The point defect Cr_Ti in rutile TiO₂ (P4₂/mnm) (charge -1, spin 3/2, about D2h symmetry, nucleus: O with 2 Ti at 1.89 to 1.94 Å and 1 Cr at 1.98 Å, 1.98 Å from the atom with the most spin, mean of 4 alike) was studied in r²SCAN on HSE06 geometries, where its ¹⁷O C_Q equals 1.90 MHz and its integrated spin magnetization in the atom's Voronoi volume equals 0.019 electrons. Within transition-state theory on RPBE//r²SCAN+rVV10, the reaction O-AlMe(OiPr)* + N2O → O-Al(OMe)(OiPr)* + N2 (oxidant's insertion; following O-H* + AlMe2(OiPr) → O-AlMe(OiPr)* + CH4; the grafted Al is bonded to one O and one OH of the surface) on low-cristobalite SiO₂(101) carrying 4.9 single (Q³) SiOH groups per 100 Å² (1.63 nm² cell) (remark: not checked against measurements) is found to have a base-10 logarithm of the forward reaction rate (s⁻¹ per vacant site) for the gaseous reactant at 1 Torr and 100 °C of -24.0, a base-10 logarithm of the forward reaction rate (s⁻¹ per vacant site) for the gaseous reactant at 1 Torr and 200 °C of -18.3, a base-10 logarithm of the forward reaction rate (s⁻¹ per vacant site) for the gaseous reactant at 1 Torr and 300 °C of -14.6 and a base-10 logarithm of the forward reaction rate (s⁻¹ per vacant site) for the gaseous reactant at 1 Torr and 400 °C of -12.0. Within B3LYP-D4/C-PCM, the third transition state in the aqueous cleavage of the Si-N bond of Si(NH2)2(OH)-NHSiH3 (a cluster model of silicon nitride) by OH⁻ (6 further explicit waters, etchant at 1 mol/L, associative path; at this point: H transfer) is found to have a d(Si–N) for the bond to the leaving group of 1.770 Å and an imaginary frequency magnitude of 802 cm⁻¹. The etch reaction FeCl2(s) + 2 CO(g) → FeCl2(CO)2(g) of FeCl₂ in its bulk form (C2/m) was studied in rev-vdW-DF2//r²SCAN+rVV10 (remark: only r2SCAN+rVV10 has a lab check's verdict), where its net reaction energy per atom removed equals 0.02 eV.